Calculated properties

amorphous Ca0.8Al0.2O1.1 on GaN | r2SCAN with hybrid band edges (remark: a learned potential made the glass) | hole tunneling barrier: 0.921 eV
a-Al₂O₃/crystalline HfW interface, with 2 O/nm² at the interface | r2SCAN with HSE06 band edges (remark: a learned potential made the glass; doubtful) | Schottky barrier Φp: 4.723 eV
MoZn on amorphous HfSiO4 | r2SCAN with HSE06 band edges (remark: a learned potential made the glass; doubtful) | Schottky barrier Φp: 4.607 eV
a-SiO₂/Nb₃Cu interface | r2SCAN with HSE06 band edges (remark: a learned potential made the glass; doubtful) | Schottky barrier Φp: 5.181 eV
PoO₂(110) covered by Pd₄Se(110) | r2SCAN+rVV10 with HSE06 band edges (remark: this method failed a lab check: a barrier's change between two metals on one substrate) | Schottky barrier Φp: 1.85 eV
a-Ti₀.₇Ta₀.₃O₂.₁₅ on top of GaN | r2SCAN with hybrid band edges (remark: a learned potential made the glass) | hole tunneling barrier: 1.025 eV
crystalline Tc on amorphous HfO2 | r2SCAN with HSE06 band edges (remark: a learned potential made the glass; doubtful) | Schottky barrier Φp: 3.618 eV
a-ZrO₂/RuSc interface | r2SCAN with HSE06 band edges (remark: a learned potential made the glass; doubtful) | Schottky barrier Φp: 4.184 eV
a-BaTiO₃ on top of GaN | r2SCAN with hybrid band edges (remark: a learned potential made the glass) | hole tunneling barrier: 0.831 eV
a-HfO₂/largely disordered LuPt interface | r2SCAN with HSE06 band edges (remark: a learned potential made the glass; doubtful) | Schottky barrier Φp: 4.371 eV
a-Ge₀.₈Sc₀.₂O₁.₉ on top of GaN | r2SCAN with hybrid band edges (remark: a learned potential made the glass) | hole tunneling barrier: 2.045 eV
Hf3Ti on amorphous Al2O3 | r2SCAN with HSE06 band edges (remark: a learned potential made the glass; doubtful) | Schottky barrier Φp: 4.69 eV